added sulfur atom in amorphous WSi₂, in one cell, at the highest saddle of the easiest endless path, with nearby atoms Si 2.11, Si 2.12, Si 2.34, W 2.72 Å away by r²SCAN (remark: a learned potential made the glass) -> Bader charge of S -1.45 e, rough partial volume of S 10.2 Å³, largest displacement of a host atom (one of Si) 1.81 Å
clean Cu₂O(111), C atom (in C2H5; bonded to 2 H and C, and to O of the surface) of reacted ZnEt2 (split into C2H5Zn (on Cu and O) and C2H5O (with O from the slab, with no bond to the surface)), areal coverage of 0.81 per square nanometer by r2SCAN+rVV10 (remark: another termination may be more stable; the surface is metastable, as it has a lower form; includes a rearrangement of the slab; other products may be lower) -> bond length C-H 1.10 Å, bond length C-C 1.51 Å, bond length C-O (to the surface) 1.44 Å, height above the adsorbate-free surface's top heavy atom 2.0 Å
indium gallium oxide (amorphous, 1 In per 2 Ga), O atom (bonded to 1 In and 2 Ga; 2.62 Å from the defect) at an O vacancy (charge 0; the missing O was bonded to 3 Ga; nearest metals Ga at 1.6 Å, Ga at 2.0 Å, Ga at 2.1 Å, In at 3.3 Å and Ga at 3.4 Å) by r²SCAN (remark: not checked against measurements; a learned potential made the glass; includes a lasting rearrangement of the glass; with the core hole its sign may differ) -> initial-state O 1s binding-energy shift (relative to its element's mean in the defect-free film) -0.03 eV, initial-state O 1s binding-energy shift (relative to the same atom without the defect) -0.05 eV
antiferrodistortive strontium titanium oxide, Co at the Ti position (Co(Ti)), charge -2, spin 3/2, about Ci symmetry, nucleus: Ti with 6 O at 1.81 to 2.05 Å, 3.86 Å from the atom with the most spin, mean of 4 alike by HSE (remark: hardly checked against measurements for such a metal; some of the distortion may be the host's own) -> isotropic ⁴⁷Ti hyperfine coupling a -1.15 MHz, axial ⁴⁷Ti hyperfine coupling b (A∥ = a + 2b) -0.21 MHz
amorphous In-Ga-Zn-O (In:Ga:Zn = 3:1:2), O atom (of a hydroxyl; neighbours In at 2.12 Å (which has 5 O), In at 2.14 Å (5 O); H at 0.981 Å; 0.98 Å from the defect) at interstitial H (charge +1; as a hydroxyl; nearest metals In at 2.6 Å, In at 2.7 Å, In at 2.7 Å, Zn at 2.9 Å and Ga at 3.0 Å), smeared by 1 eV, energy axis anchored to the peak position measured for ZnO by r2SCAN with half a core hole (remark: such values missed their lab check; a learned potential made the glass; the structure isn't a minimum in HSE06) -> onset of the O K-edge absorption (where the cross-section reaches 0.25 Mb) 533.16 eV, centroid of the O K-edge absorption (over 528 to 548 eV) 539.90 eV, peak energy of the O K-edge absorption (1st of 3 peaks) 534.7 eV, peak energy of the O K-edge absorption (2nd of 3 peaks) 539.1 eV, peak energy of the O K-edge absorption (3rd of 3 peaks) 547.3 eV
COOH adsorbed on Ir(111) precovered with 1.9 (EtCp) per nm², 1.61 nm² cell by RPBE//rev-vdW-DF2 (remark: the same calculation in rev-vdW-DF2 missed its lab check on clean surfaces) -> formation energy (against H2O(g), CH4(g) and H2(g)) 1.93 eV
O_i near the m-HfO₂(001)/a-SiO₂ interface, 2.2 Å into the monoclinic HfO2 from interface 1, bonded to 2 Hf + 1 O at charge +2, bonded to 2 Hf + 1 Si at charge -2 by r²SCAN (remark: one site in one model; a metastable level in HSE06; the defect moves or rebonds away from this site; not converged with the cell's size; its depth differs with its charge; the same calculation in HSE06 missed its lab check) -> transition level above valence band of monoclinic HfO2 (0/-1) 1.34 eV, transition level above valence band of monoclinic HfO2 (-1/-2) 1.03 eV
indium zinc oxide (amorphous, 5 In per 1 Zn), H atom (neighbours Zn at 1.79 Å (which has 4 O), In at 2.03 Å (4 O); nearest O at 2.67 and 2.70 Å) at an O vacancy with one H 2.6 Å away (charge 0; as H on metal; the missing O was bonded to 3 In; the metals nearest to the vacant site are In at 2.0 Å, In at 2.1 Å, In at 2.3 Å, Zn at 3.3 Å and Zn at 3.3 Å) by LAK on r2SCAN geometries (remark: not checked against measurements; a learned potential made the glass; it may ionize in a larger cell; this form is never the stable one in HSE06) -> isotropic ¹H hyperfine coupling 33.6 MHz, principal ¹H hyperfine value (smallest in size) 32.3 MHz, principal ¹H hyperfine value (middle in size) 32.6 MHz, principal ¹H hyperfine value (largest in size) 35.9 MHz
a-InGaZnO₄ (cooling rate 3 K/ps), O atom (bonded to 2 In and 2 Zn; 3.35 Å from the defect) at interstitial H (charge +1; as a hydroxyl; nearest metals Ga at 2.5 Å, In at 2.7 Å, Ga at 2.9 Å, In at 3.1 Å and Zn at 3.1 Å) by HSE06 on r2SCAN geometries (remark: such values missed their lab check; a learned potential made the glass) -> quadrupole coupling C_Q of ¹⁷O -1.77 MHz
monoclinic HfO2 (P21/c), S on O's site, charge +4, on the O site with 3 Hf at 2.04 to 2.14 Å by r²SCAN (remark: metastable, as the same atoms form a lower defect) -> Bader charge of O (one atom 2.1 Å from the defect's centre) -1.24 e, Bader charge of Hf (one atom 2.2 Å from the defect's centre) 2.54 e, Bader charge of O (one atom 2.3 Å from the defect's centre) -1.24 e, Bader charge of O (one atom 2.5 Å from the defect's centre) -1.36 e, Bader charge of O (one atom 2.6 Å from the defect's centre) -1.26 e, Bader charge of Hf (one atom 2.6 Å from the defect's centre) 2.63 e
initially clean TiN(100) after adsorption of 5.6 I atoms per nm², reaction I(g) → I(surface), 0.71 nm² supercell by RPBE//r2SCAN+rVV10 (remark: not checked against measurements) -> mean reaction energy (from zero up to this coverage) -2.07 eV
gas-phase reaction Mn(Me-amd)2 → Mn(Me-amd) + Me-amd, Me-amd: N,N'-dimethylacetamidinato by a collision-limit estimate on ωB97M(2)//PBE0-D3(BJ) (remark: not checked against measurements) -> log10 of an upper bound on the high-pressure rate constant in s⁻¹ (200 °C) -21.6, log10 of an upper bound on the high-pressure rate constant in s⁻¹ (300 °C) -14.2, log10 of an upper bound on the high-pressure rate constant in s⁻¹ (400 °C) -9.1
hexagonal lanthanum(III) oxide (P3̄m1), H–Hf complex (Hᵢ–Hf(La)), charge -1, spin 1/2, about Cs symmetry, nucleus: Hf with 5 O at 2.05 to 2.12 Å and 1 H at 2.10 Å, part of the defect, 4.13 Å from the atom with the most spin by DD-PBE0 on HSE06 geometries (remark: a lower, rearranged state exists; the cell is far too small for this state) -> net spin on the atom (in its Voronoi cell) 0.003 electrons
gaseous HgI2 in the saturated vapor over solid HgI2, layered structure, space group P42/nmc, 2 formula units per primitive cell by r2SCAN+rVV10//rev-vdW-DF2 (remark: the same calculation in rev-vdW-DF2 missed its lab check on differences between like compounds; melting and decomposition are ignored; the volume may be wrong, to judge by measurements) -> mole fraction (at the temperature where the vapor pressure is 1 Torr) 1
monoclinic zirconium oxide, C–C complex (C(O)–C(O)), charge -1, spin 1/2, on the O site with 4 Zr at a mean 2.21 Å and the O site with 3 Zr at a mean 2.09 Å, about C1 symmetry, nucleus: Zr with 6 O at 2.03 to 2.51 Å and 1 C at 2.26 Å, 2.26 Å from the atom with the most spin by HSE (remark: hardly checked against measurements for such a metal; this charge is never the stable one; the orbital term is left out, and may be large; the isotropic part lacks core polarization) -> axial ⁹¹Zr hyperfine coupling b (A∥ = a + 2b) 3.49 MHz
gaseous Ru(PF3)3, name: tris(trifluorophosphine)ruthenium by binary-encounter-Bethe (BEB) theory on G0W0 levels//ωB97X-D3(BJ) (remark: not checked against measurements; a ground state's spin is unsure) -> total electron-impact ionization cross section at 70 eV 23.0 Å², total electron-impact ionization cross section at 100 eV 24.0 Å², total electron-impact ionization cross section at 200 eV 21.3 Å², total electron-impact ionization cross section at 500 eV 13.7 Å², total electron-impact ionization cross section at 1000 eV 8.63 Å²